Computed values

crystal, space group, theory, remark, formation energy from the elements [eV atom⁻¹]
Sr₃GaSb₃, "P2₁/c, No. 14", HSE06, doubtful: it includes the strain energy of another functional's geometry, -1.00